formula & case & functional & result \\
\hline
gaseous CH2=CF⁺ & singlet, cation of: 1-fluorovinyl radical & ωB97X-D3(BJ) & net atomic charge of fluorine in the Hirshfeld scheme 0.19 e; Hirshfeld charge of the C atom with no attached H 0.40 e; Hirshfeld charge summed over the atoms of the CH₂ moiety 0.41 e \\
gaseous CH2FO⁺ & singlet, rearranged, cation of: fluoromethoxy radical & ωB97X-D3(BJ) & net atomic charge of fluorine in the Hirshfeld scheme 0.09 e; net atomic charge of oxygen in the Hirshfeld scheme 0.01 e \\